According to transition-state theory on HSE06-D3(BJ)//r2SCAN+rVV10, the reaction OctSH → C8H17S* + H* (by S-H scission, opening one of the surface's Si-O bonds; OctSH = 1-octanethiol) on methylated amorphous SiO2 (a model of SiOCH), with 2.8 Si-CH3 and 1.4 OH per nm² (2.90 nm² cell, gas at 10 Pa) (remark: r2SCAN+rVV10 missed its lab check on sticking probabilities; one patch of a glass that a learned potential made; the product can fall back, so it assumes a further step that takes 1 s; the slab may have a lower form) has a log₁₀ of the net reaction rate per surface site (s⁻¹) at 150 °C, side reactions ignored of -8.3, a log₁₀ of the net reaction rate per surface site (s⁻¹) at 250 °C, side reactions ignored of -9.6, a log₁₀ of the net reaction rate per surface site (s⁻¹) at 350 °C, side reactions ignored of -10.5 and a log₁₀ of the net reaction rate per surface site (s⁻¹) at 450 °C, side reactions ignored of -11.2.
At the transition-state theory on r2SCAN+rVV10 level, the reaction Ru(tmm)(CO)3 → C7H5O3Ru* + H* (by C-H scission; Ru(tmm)(CO)3 = tricarbonyl(trimethylenemethane)ruthenium) at a full inhibitor layer of acetylacetone (enol) (bound by Hacac → C5H7O2* + ½ H2; 2.5 per nm²) on clean (0001) facet of Ru (A = 1.57 nm², P = 10 Pa) (remark: not checked against measurements; assumes that the H is carried off; with estimated vibrations) shows a log₁₀ of the net reaction rate per surface site (s⁻¹) at 150 °C, side reactions ignored of -15.1, a log₁₀ of the net reaction rate per surface site (s⁻¹) at 250 °C, side reactions ignored of -12.5 and a log₁₀ of the net reaction rate per surface site (s⁻¹) at 350 °C, side reactions ignored of -10.6.
At the transition-state theory on rev-vdW-DF2//r2SCAN+rVV10 level, the reaction F* + aniline → NHPh* + HF on a-Si3N4 with 4.3 F/nm² and 4.3 NH/nm² (A = 1.16 nm², P = 10 Pa) (remark: this method missed its lab check on sticking probabilities; its edge-sharing tetrahedra may be unusually reactive; one patch of a glass that a learned potential made; the slab has a lower form; with estimated vibrations) shows a log₁₀ of the net reaction rate per surface site (s⁻¹) at 150 °C, side reactions ignored of -10.1, a log₁₀ of the net reaction rate per surface site (s⁻¹) at 250 °C, side reactions ignored of -8.4, a log₁₀ of the net reaction rate per surface site (s⁻¹) at 350 °C, side reactions ignored of -7.3 and a log₁₀ of the net reaction rate per surface site (s⁻¹) at 450 °C, side reactions ignored of -6.4.